DFT results

When AsCrNa in P4/nmm is calculated with r²SCAN, the formation energy from the elements is -0.44 eV per atom.
We ran PBE on HoRu2Ge2 in I4/mmm and found that its shear modulus of elasticity is 57 GPa and its Young modulus is 150 GPa.